DFT results

Within PBEsol, In5MnLa (space group P4/mmm) (biaxially strained by +0.5% in the (100) plane) is found to have a magnetization M of 0.38 μ_B/atom.
Within PBEsol, Cu7Co3 (space group C2/m) is found to have a magnetization M of 0.43 μ_B/atom.
TiScNa2O4 (space group P2/m) was studied in PBEsol, where its magnetization M equals 0.12 μ_B/atom.
Within r2SCAN, RuKF2Cl2 (space group P4/mmm) is found to have a magnetization M of 0.17 μ_B/atom.